DFT results

- Al7BN8 [Cm], interstitial tungsten, alloy with an ordered atomic arrangement: DD-RSH-CAM (remark: a lower state may be missing; this method missed its lab check on levels) emission width at 300 K (electron capture at charge +1) 0.69 eV
- α-quartz SiO2(0001) with 9.7 geminal silanols per nm² plus 5.6 HCl per nm², one impact of a neutral 25 eV Ar atom, normal incidence, aimed 0.1 Å from the highest Si atom, on a line passing 1.22 Å from an Cl 0.6 Å above the top and 0.10 Å from an Si 1.1 Å below the top, slab at 0 K, depths below the host's highest atom, negative above it: r2SCAN molecular dynamics (remark: the total energy wasn't well conserved; one trajectory, not a mean) gain in potential energy (at 329.4 fs) 8.00 eV, gain in potential energy (at 532.6 fs) 5.16 eV
- clean Cu(111), reaction NMe2* → MeN=CH2* + H* (ligand's decomposition on a metal; following HNMe2 → NMe2* + H), 0.88 nm² slab cell: transition-state theory on rev-vdW-DF2//r2SCAN+rVV10 log10 of the rate constant of crossing the barrier in s⁻¹ (100 °C) 2.0, log10 of the rate constant of crossing the barrier in s⁻¹ (200 °C) 4.4, log10 of the rate constant of crossing the barrier in s⁻¹ (300 °C) 6.0, log10 of the rate constant of crossing the barrier in s⁻¹ (400 °C) 7.1
- 4H-SiC (P63mc) with S on 2.78% of the Si sites (1.3×10²¹ cm⁻³), periodic array of neutral dopants, site beside 4 C (hexagonal), at the undoped r2SCAN lattice, site symmetry m, no spin-orbit coupling: TASK on r2SCAN geometries (remark: not checked against measurements; another form is close in energy, and other methods may prefer it) calculated mean energy of the impurity band in the gap (above the valence band edge) 1.24 eV, calculated bottom of the impurity band in the gap (above the valence band edge) 0.96 eV, calculated top of the impurity band in the gap (above the valence band edge) 1.42 eV, filling of the impurity band in the gap 100 %, share on S of the impurity band in the gap 25 %, share on S's neighbors of the impurity band in the gap 39 %
- antipolar orthorhombic (Pbca) HfO2 with La on 6.25% of the cation sites and compensating vacancies on 1.56% of the O sites, clamped to the polar phase's (111) plane at +3% biaxial strain, in its own lowest orientation, one quasi-random Hf30La2O63 cell: PBEsol (remark: not checked against measurements) energy relative to the polar Pca21 film -12.6 meV per formula unit
- transition state for protolytic elimination of CH4 from In(CH3)3 + (CH3)2NNH2 to form In(CH3N(CH3)NH)(CH3)2 in the gas phase, S = 0 pathway: ωB97X-D3(BJ) In-C distance (breaking bond) 2.46 Å, In-C Mayer bond order (breaking bond) 0.49, H-N distance (breaking bond) 1.33 Å, H-N Mayer bond order (breaking bond) 0.39, In-N distance (forming bond) 2.21 Å, In-N Mayer bond order (forming bond) 0.47
- TiN(111) slab capped by a complete layer of NH in place of the next N plane, B atom (bonded to 3 F, and to N of the surface) of intact adsorbed BF3, adsorbed at an areal density of 1.08/nm²: r2SCAN+rVV10 (remark: an idealized termination) shortest bond length B-F 1.40 Å, longest bond length B-F 1.41 Å, bond length B-N (to the surface) 1.59 Å, height above the adsorbate-free surface's top heavy atom 1.8 Å
- ferroelectric orthorhombic hafnium(IV) oxide, defect pair of oxygen-site nitrogen and hafnium-site scandium, charge 0, at a 3-fold site of O, C1 symmetry, local vibrational mode: the only one, mainly a stretch of O-N: r2SCAN (remark: its lab check passed, but had no case like this; may lie within the host's longitudinal optical band) harmonic wavenumber 799 cm-1
- interstitially incorporated Co in amorphous WO3, q = +3, mean over supercells: r2SCAN (remark: a learned potential made the glass; a saddle is unconfirmed) Bader charge of Co (at the transition state of migration) 1.67 e, net spin moment (at the transition state of migration) 4 μB, distance from Co to its nearest atom (at the transition state of migration) 1.76 Å, strain energy of the glass (at the transition state of migration) 5.28 eV
- diffusion of the pair of substitutional Cl and a vacancy on Ti sites in bulk C54 TiSi2: r2SCAN (remark: not checked against measurements; the defect's lowest form includes an antisite, and might come apart; a path might leave an antisite behind) migration barrier 3.66 eV
- clean Re(0001), ordered monolayer of the carboxylic acid C13H26O2 (R-COOH → RCOO* + ½ H2, R = dodecyl), packing density 4.36 molecules/nm², 2 per supercell: optB88-vdW on rev-vdW-DF2 geometries (remark: not checked against measurements) reaction energy per molecule (from the uncoated surface and the gas, negative if favourable) -2.85 eV
- interstitial-type O defect near the boundary of non-crystalline Al2O3 on non-crystalline SiO2, depth of 2.0 Å in amorphous Al2O3 from interface 1, 3 Al neighbor(s) in charge state +2, 4 Al neighbor(s) in charge state -2: HSE06 (remark: one site in one model; a metastable level; includes a wider rearrangement of the stack; the defect moves or rebonds away from this site; not converged with the cell's size; this method missed its lab check) transition level above valence band of amorphous SiO2 (0/-1) 2.24 eV, transition level below conduction band of amorphous SiO2 (0/-1) 5.23 eV
- amorphous In-Ga-O with In:Ga = 1:2, O atom (neighbours Ga at 1.86 Å (which has 4 O), Ga at 1.87 Å (4 O), In at 2.10 Å (4 O)), quenched, defect-free, sample ID 7: r2SCAN ΔSCF (remark: not checked against measurements; a learned potential made the glass) core-level O 1s binding-energy shift (relative to its element's mean in the defect-free film) 0.07 eV
- amorphous In-Zn oxide (In:Zn = 5:1), mean spectrum of 8 random O atoms, defect-free, quenched sample 7, 1 eV broadening, energy scale calibrated to ZnO's measured peak: r2SCAN with a full core hole (remark: not checked against measurements; a learned potential made the glass) peak cross-section of the O K-edge absorption (1st of 2 peaks) 0.95 Mb, peak cross-section of the O K-edge absorption (2nd of 2 peaks) 0.68 Mb
- surface reaction H2O2_ads → OOH_ads + H_ads on Ir(111) with 7.8 × 10¹⁴ cm⁻² of preadsorbed CO, simulation cell of 1.03 nm² in the surface plane: harmonic transition-state theory on r2SCAN+rVV10//rev-vdW-DF2 (remark: the same calculation in rev-vdW-DF2 missed its lab check on clean surfaces' barriers; the layer rearranges into a higher form than its reference, and a lower one may exist; any barrier to entering the layer is left out) log10 of the reaction probability per collision from the gas (300 °C, if the layer doesn't block it) -2.2
- cubic Y2O3 [Ia-3], Zr on Y's site next to a vacancy of O, charge 0, spin 1/2, on the Y site with 6 O at a mean 2.28 Å, about C1 symmetry, nucleus: O with 4 Y at 2.23 to 2.30 Å, 4.28 Å from the atom with the most spin: DD-PBE0 on HSE06 geometries isotropic ¹⁷O hyperfine coupling a -8.18 MHz, axial ¹⁷O hyperfine coupling b (A∥ = a + 2b) -2.64 MHz, quadrupole coupling eQVzz/h of ¹⁷O -0.82 MHz, net spin on the atom (in its Voronoi cell) 0.044 electrons